[r2SCAN] CrRhIr [I4mm]: ħω_p = 5.05 eV, root-mean-square Fermi velocity = 4.04 ×10⁵ m/s, λ × ρ_0 = 8.65 ×10⁻¹⁶ Ω m², min. plasma freq. = 3.35 eV, largest intraband plasma frequency = 5.72 eV, electrical resistivity times electron mean free path (ρ·λ) for transport along the best axis = 7.01 ×10⁻¹⁶ Ω m²
[r2SCAN] Ca2Ag2Al [Immm]: bulk modulus B_0 = 52 GPa
[r2SCAN] RbNaMo3O10 [Pnma]: formation enthalpy = -2.2 eV/atom
[r2SCAN+rVV10 shifted to the HSE06 gap] BaCu2P2Se6 [P-1]: n(589 nm) at 49° from c = 2.74, n(589 nm) at 31° from the a axis = 2.91, real part of the refractive index at 589 nm with the electric field 32° off the b axis = 3.45
[r2SCAN+rVV10] RbYCu2Sb2 [P-3m1]: 5s orbital population per Sb atom (occupied states) = 1.6, centre of gravity of the occupied Sb 5s states with respect to the Fermi energy = -9.75 eV, 5p orbital population per Sb atom (occupied states) = 4.2, centre of gravity of the occupied Sb 5p states with respect to the Fermi energy = -2.82 eV
[r2SCAN] Ti3TaAl2 [P-3m1]: EFG V_zz (Ta) = 7.10 ×10²¹ V/m², Ta quadrupolar asymmetry parameter η_Q = 0.00, magnitude of the Ta quadrupole coupling constant = 544 MHz, maximum tantalum nuclear quadrupole resonance (NQR) frequency = 117 MHz, EFG V_zz (Al) = 0.73 ×10²¹ V/m², Al quadrupolar asymmetry parameter η_Q = 0.00
[r2SCAN+rVV10] K2Ag2PaSe4 [C2/m]: closest Ag–Se contact distance = 2.64 angstrom, closest Pa–Se contact distance = 2.88 angstrom, closest K–Se contact distance = 3.32 angstrom
[r2SCAN] LiLaBiH [P4/nmm]: r²SCAN energy gap without spin-orbit interaction = 0.51 eV
[r2SCAN+U] Na2MgMn2O6 [R-3]: closest Mn–O contact distance = 1.91 angstrom, closest Mg–O contact distance = 2.04 angstrom, closest Na–O contact distance = 2.37 angstrom
[r2SCAN+rVV10] HgSbP [P3m1]: abs. cross section per particle volume (small sphere in water, 400–700 nm) = 9.3 μm²/μm³, abs. cross section per particle volume (small sphere in water, 700–1350 nm) = 5.0 μm²/μm³
[r2SCAN] Bi3MnS6 [P21/m]: electron band mass = 1.80 m₀
[r2SCAN] Sn3BrF5 [P21/c]: EFG V_zz (Br) = 2.86 ×10²¹ V/m², Br quadrupolar asymmetry parameter η_Q = 0.69, magnitude of the Br quadrupole coupling constant = 21.4 MHz, maximum bromine nuclear quadrupole resonance (NQR) frequency = 11.5 MHz
[r2SCAN+rVV10] CsRb2TlCl6 [R-3]: mean Cs Bader volume = 37.7 Å3, mean Rb Bader volume = 29.1 Å3, mean Tl Bader volume = 17.5 Å3, mean Cl Bader volume = 35.4 Å3
[r2SCAN] Pd3Cu4Au2 [C2/m]: Pd-4d N(E_F) per eV per Pd atom = 0.25, Cu-3d N(E_F) per eV per Cu atom = 0.097, Au-5d N(E_F) per eV per Au atom = 0.056
[r2SCAN] Tm2Ni3Si5 [Ibam]: mean Tm Bader volume = 14.2 Å3, mean Ni Bader volume = 14.2 Å3, mean Si Bader volume = 14.8 Å3
[r2SCAN+rVV10] C14H8Br6 [P-1]: energy separation ΔE to the next valence band = 0.11 eV